Cs3YbBr6 (space group P42/m) / r2SCAN+rVV10 / avg. Bader vol. (Cs) 37.7 Å^3 / avg. Bader vol. (Yb) 14.6 Å^3 / avg. Bader vol. (Br) 40.1 Å^3
Sc2PTe2 (space group R-3m) / r2SCAN+rVV10 / mean net atomic charge of Sc from Bader analysis 1.66 e / mean net atomic charge of P from Bader analysis -1.77 e / mean net atomic charge of Te from Bader analysis -0.78 e
BaRu2In9 (space group P6/mmm) / r2SCAN / absolute value of eQV_zz/h at the ruthenium nucleus 43.8 MHz / Ru NQR frequency ν_NQR (highest line) 13.1 MHz
ScRh2Ge (space group P4/mmm) / r2SCAN / unscreened free-carrier plasma energy ħω_p 4.53 eV / lowest principal unscreened plasma frequency 3.10 eV / energy of the lowest-lying plasmon 15.63 eV / solar absorptance of an opaque sample 46 % / fraction of daylight transmitted by a 10-nm-thick film 22 % / width of the hyperbolic region 0.00 eV
Nd2InGe2 (space group P4/mbm) / r2SCAN / mean net atomic charge of Nd from Bader analysis 1.40 e / mean net atomic charge of In from Bader analysis -0.37 e / mean net atomic charge of Ge from Bader analysis -1.21 e
YNi2Al3 (space group P6/mmm) / r2SCAN / g(EF) 0.36 per eV per atom
Pd9Cu2Ag (space group P4/mmm) / r2SCAN / bulk modulus (K) 171 GPa
Sr2CaAg4Zn3 (space group P-4m2) / r2SCAN / ratio of absorption cross-section to particle volume for a small sphere suspended in water at wavelengths of 400 to 700 nm 28 μm²/μm³ / ratio of absorption cross-section to particle volume for a small sphere suspended in water at wavelengths of 700 to 1350 nm 3.9 μm²/μm³